r²SCAN, with the LDA for the positron, unrelaxed gives MgZrN2 (I41/amd) (vacancy: N) a positron lifetime with N missing of 139 ps.